First-principles data

## MgZn2S2Se (P3m1)
LAK results
atomic volume: 22 Å^3/atom

## AgHF2 (#166)
DFT-PBEsol results
lattice parameter a: 3.711 Å
unit-cell parameter c: 14.01 Å
ρ: 4.379 g/cm³
mean nearest-neighbour (NN) spacing: 1.471 Å
minimum first-shell coordination distance d_min of F: 1.145 Å
longest F bond length in the first coordination shell: 1.145 Å